## CeN₅PPu₂ (I4/mcm)
DFT (r2SCAN) results
formation energy from the elements: -1.46 eV per atom

## GePt₃Sr (Cmcm)
DFT (r2SCAN) results
platinum 5d occupation number per atom: 9.1
mean energy of the filled platinum 5d states measured from the Fermi level: -3.30 eV
germanium 4s occupation number per atom: 1.5
mean energy of the filled germanium 4s states measured from the Fermi level: -9.66 eV
germanium 4p occupation number per atom: 2.9
mean energy of the filled germanium 4p states measured from the Fermi level: -4.32 eV